According to PET-MAD-S 1.6 (machine-learned potential), intermetallic Zr₂MoAu [P4/mmm, No. 123] ([100], [001] shear strain component = +1.5%) has a lowest optical-branch frequency at the BZ center (negative for an imaginary mode) of 93.78 cm⁻¹.

According to HSE06, NNi₂Si₂Sr [Fmmm, No. 69] has a calculated band-gap energy of 0.0 eV.

According to SevenNet-l3i5+D3(BJ) (machine-learned potential), InGaAlP2As [Cm] has a Voigt–Reuss–Hill shear modulus of 33.80 GPa, a Young's modulus (Voigt–Reuss–Hill average) of 87.07 GPa, a highest phonon frequency at q = 0 for the cell used in the calculation of 427.3 cm⁻¹, an energy of mixing ΔE_mix (reference states: Ga₂AlP₂As and In₂AlP₂As, both in space group Cm) of 4.107 meV atom⁻¹, a Poisson's ratio (Hill) of 0.288 and an empirical-model Hv of 5.105 GPa.

At the TM level, intermetallic Ti₃Mo₂Pt [P4/mmm, No. 123] (at 4 GPa) shows a near-Fermi-level density of states (DOS, window half-width ≈ 0.2 eV) of 0.983 states/eV per atom.

According to PBEsol, CdSrICl3 [R3m] has a CBM effective mass of 0.52 m₀.

At the HSEsol+SOC level, FInO₃Se [P2₁/m, No. 11] shows a calculated band-gap energy of 4.5 eV.

According to PBEsol, tetragonal zircon BiVO4 [I41/amd] has a calculated band-gap energy of 2.5 eV.

According to PET-MAD-S 1.6+D3(BJ) (machine-learned potential), HMg₂P [R-3m, No. 166] has a lowest optical-branch frequency at the BZ center (negative for an imaginary mode) of 231.0 cm⁻¹.